First-principles data

Formula  Case  Method  Remark  Result
methylated amorphous SiO2 (a model of SiOCH), with 2.8 Si-CH3 and 1.4 OH per nm²  reaction O-H* + MoOF4 → O-MoOF3* + HF, 1.45 nm² cell, gas at 10 Pa  transition-state theory on ωB97M-V//r2SCAN+rVV10  r2SCAN+rVV10 missed its lab check on sticking probabilities; one patch of a glass that a learned potential made; the slab may have a lower form  lg(r_net / s⁻¹) per site, competing pathways excluded, T = 150 °C -1.0; lg(r_net / s⁻¹) per site, competing pathways excluded, T = 250 °C -1.0; lg(r_net / s⁻¹) per site, competing pathways excluded, T = 350 °C -0.9; lg(r_net / s⁻¹) per site, competing pathways excluded, T = 450 °C -0.8
Si0.5Ge0.5(100)-(2×1), with one H on each dimer atom  reaction Ge-H* + SiHCl3 → Ge-SiHCl2* + HCl, 1.22 nm² cell, gas at 10 Pa  transition-state theory on r2SCAN+rVV10  this method missed its lab check on sticking probabilities; an upper limit; one random arrangement of the alloy; other bonds change too; with estimated vibrations  lg(r_net / s⁻¹) per site, competing pathways excluded, T = 150 °C -17.0; lg(r_net / s⁻¹) per site, competing pathways excluded, T = 250 °C -13.7; lg(r_net / s⁻¹) per site, competing pathways excluded, T = 350 °C -11.4; lg(r_net / s⁻¹) per site, competing pathways excluded, T = 450 °C -9.7
amorphous Al2O3 with 7.2 OH per nm²  reaction Hhfac → hfac* + H* (by O-H scission; Hhfac = hexafluoroacetylacetone (enol)), 1.11 nm² cell, gas at 10 Pa  transition-state theory on rev-vdW-DF2//r2SCAN+rVV10  this method missed its lab check on sticking probabilities; no saddle was found; one patch of a glass that a learned potential made; the path is probably at a poor site; the product can fall back, so it assumes a further step that takes 1 s; the slab has a lower form; with estimated vibrations  lg(r_net / s⁻¹) per site, competing pathways excluded, T = 150 °C -8.1; lg(r_net / s⁻¹) per site, competing pathways excluded, T = 250 °C -9.5; lg(r_net / s⁻¹) per site, competing pathways excluded, T = 350 °C -10.4; lg(r_net / s⁻¹) per site, competing pathways excluded, T = 450 °C -11.1
bare Ru(0001)  reaction HfCpCl3 → Hf(C5H5)Cl2* + Cl* (HfCpCl3 = trichloro(cyclopentadienyl)hafnium) at a full inhibitor layer of (dimethylamino)trimethylsilane (bound by SiMe3(NMe2) → SiC5H14N* + ½ H2; 1.9 per nm²), 1.57 nm² cell, gas at 10 Pa  transition-state theory on optB88-vdW//r2SCAN+rVV10  not checked against measurements; from a constrained structure, not a true saddle; the inhibitors move aside, over an unknown barrier; the product can fall back, so it assumes a further step that takes 1 s; the top may be a constrained point on the way into the layer; with estimated vibrations  lg(r_net / s⁻¹) per site, competing pathways excluded, T = 150 °C -2.2; lg(r_net / s⁻¹) per site, competing pathways excluded, T = 250 °C -4.5; lg(r_net / s⁻¹) per site, competing pathways excluded, T = 350 °C -6.1